Computed values

HSE06 gives CuVF6 (P-1, No. 2) a computed minimum direct band gap of 3.41 eV.
HSE06 predicts that AgReF6 (P42/mcm, No. 132) has a computed minimum direct band gap of 1.95 eV.